Q: What does DFT-r2SCAN give for a (1 1 0) slab of CuGaTe4Zn2 (I-4) (remark: may be polar)?
A: The surface energy is 0.40 J/m².

Task: estimate the DFT-r2SCAN result for SrIr2O6 (P-31m) (remark: the magnetic order is undecided).
Answer: magnetic moment 0.00 μB per atom

Task: estimate the r2SCAN+rVV10 result for a (1 0 0) slab of ordered ZnSn0.5Si0.5N2 (Pna21).
Answer: surface energy 1.96 J/m²

Q: What does RPBE give for a (10-11) slab of Chevrel-phase Mo3Te4?
A: The adsorption energy of H by RPBE is 0.23 eV.

Task: estimate the DFT-r2SCAN result for ordered LiTa0.75Nb0.25O3 (R3).
Answer: shear modulus 86 GPa and Young's modulus 211 GPa

Task: estimate the DFT-r2SCAN result for O2Zn (Pnnm).
Answer: magnetic moment 0.00 μB per atom

Task: estimate the DFT-r2SCAN result for a (1 1 0) slab of CHfNZr (P4/mmm).
Answer: work function 2.80 eV

Task: estimate the DFT-PBEsol result for a (1 1 0) slab of BeRuSiZr (F-43m).
Answer: surface energy 1.62 J/m²

Q: What does DFT-r2SCAN give for a (0 1 0) slab of β-B3Si (remark: may be polar)?
A: The surface energy is 2.09 J/m².

Task: estimate the DFT-r2SCAN result for a (1 7 0) slab of B3CoV (Cmcm) (spin-restricted).
Answer: work function 4.87 eV

Q: What does DFT-r2SCAN give for La2Pd (C2/m)?
A: The largest atomic moment is 0.11 μB, the magnetisation is 0.08 T, the size of the spin polarisation at Fermi level is 17 % and the lead of parallel spins over the best other order is 14 meV per magnetic atom.

Q: What does r2SCAN+U+rVV10 give for a (1 0 0) slab of BCu3O5 (P21/c) (remark: may be polar)?
A: The surface energy is 0.95 J/m².

Task: estimate the DFT-r2SCAN result for AlGaNi2Si (P3m1).
Answer: volume 12.9 Å³ per atom

Q: What does DFT-r2SCAN give for Ba5Mo4O15 (P-3m1)?
A: The bulk modulus is 128 GPa.

Task: estimate the DFT-r2SCAN result for Ba3MgO8Si2 (P-3).
Answer: magnetic moment 0.00 μB per atom

Task: estimate the r2SCAN+U result for Ni3O6Rh2 (C2/m).
Answer: formation energy -1.00 eV per atom

Task: estimate the DFT-r2SCAN result for a (0 3 1) slab of AlPt5Sc2 (Pbam).
Answer: surface energy 1.55 J/m²

Task: estimate the DFT-HSE06 result for AlB2O6Y (R-3).
Answer: computed least direct gap 7.48 eV

Q: What does a learned potential, quasi-harmonic to first order, on a structure that the potential relaxed and DFT didn't give for Ti5N4 (I4/m)?
A: The mean linear thermal expansion at 300 K by a learned potential is 5.7 10⁻⁶/K, the mean linear thermal expansion from 300 to 1000 K by a learned potential is 7.1 10⁻⁶/K, the mean Grüneisen parameter at 300 K by a learned potential is 1.41, the thermal pressure coefficient at 300 K by a learned potential is 4.07 MPa/K, the thermal expansion along a at 300 K by a learned potential is 7.1 10⁻⁶/K and the thermal expansion along b at 300 K by a learned potential is 7.1 10⁻⁶/K.

Task: estimate the DFT-r2SCAN result for Ga16Sb24Sn3Zn5 (P2).
Answer: magnetic moment 0.00 μB per atom

Task: estimate the DFT-r2SCAN result for the (100) surface of L10 PdAu (P4/mmm).
Answer: surface energy 1.45 J/m²

Q: What does r2SCAN+rVV10 give for BiLiSr4Te3 (P4/nmm)?
A: The volume is 34.5 Å³ per atom.

Q: What does DFT-r2SCAN give for half-Heusler HfNiSn?
A: The density is 10.54 g/cm³, the energy above competing phases is -199 meV/atom and the cohesive energy is 5.44 eV/atom.
Experimentally, it has a density of 10.5 g/cm³ (AgAsMg type, powder, X-ray density).

Q: What does DFT-r2SCAN give for Al4Au3Pt (R3)?
A: The volume is 15.9 Å³ per atom.

Q: What does r2SCAN+rVV10 give for Cd8Hg2MgRhS12 (P1)?
A: The bulk modulus is 64 GPa.

Q: What does r2SCAN+rVV10 give for NaP2S6Y (C2)?
A: The exfoliation energy is 13.4 meV/Å².

Task: estimate the DFT-r2SCAN result for a (1 1 1) slab of FeTcV2 (Fm-3m).
Answer: surface energy 2.93 J/m²

Task: estimate the DFT-HSE06 result for Cs3O6Pb4Tl (P21/m).
Answer: computed band gap 3.17 eV

Task: estimate the DFT-HSE06 result for HfAl4C4 (P-3m1).
Answer: computed band gap 0.44 eV

Task: estimate the DFT-r2SCAN result for Li4SrO (P4/nmm).
Answer: density 1.86 g/cm³, energy above competing phases 29 meV/atom, cohesive energy 2.79 eV/atom and states at Fermi level 0.31 per eV per atom

Task: estimate the r2SCANh result for Cu16Mg8PbS8Se24Si7 (Cm).
Answer: computed band gap with spin-orbit coupling 1.16 eV, density 4.57 g/cm³ and energy above competing phases 24 meV/atom

Q: What does HSEsol give for AsNbRu (F-43m)?
A: The formation energy is -0.73 eV per atom.